Calculated properties

When an O atom (bonded to 2 In and 1 Ga at 1.87 to 2.22 Å) in amorphous-phase InGaZnO4 (melt-quench model no. 8, without defects) is calculated with r²SCAN (remark: such values missed their lab check; a learned potential made the glass), the ¹⁷O quadrupolar coupling constant C_Q is 4.82 MHz and the EFG asymmetry parameter η is 0.50.